According to r2SCAN+rVV10, Cs₂Nb₃O₁₀Sr₂ [I4/mmm] has a heat of formation of -3.0 eV per atom.
According to DFT-r2SCAN, Ac₉Br₃₆Ca₁₈NP₈ [P3m1] has a heat of formation of -2.1 eV per atom.